PBEsol gives the band of the O-H stretch of OH bonded to Si (one mode per cell) at the reacting site after the step O-H* + MoO2Cl2 → O-MoO2Cl* + HCl on (2×1)-reconstructed Si(100) surface with each dimer capped by one OH and one H and all OH on the same side of the row (cell area 1.2 nm²) (remark: not checked against measurements; the product may have lower forms; rough, from few k-points) an absolute IR intensity A per cell (E ∥ surface, both directions summed) of 5.3 km/mol.
r2SCAN+rVV10 predicts that the band of the symmetric Si-O stretch of O bonded to C and Si (mixed with the motion of the slab's own bonds; the lower in wavenumber of 2 such; one mode per cell) at the reacting site after the step O-H* + SiPh(OMe)3 → O-SiPh(OMe)2* + MeOH on SiO2(101) (α-cristobalite, 4.9 single silanols/nm²) (cell area 1.6 nm²) (remark: not checked against measurements; the product may have lower forms; less sure, as it couples to atoms that were held) has an integrated IR absorption intensity per cell, polarised along the surface normal of 0.2 km/mol.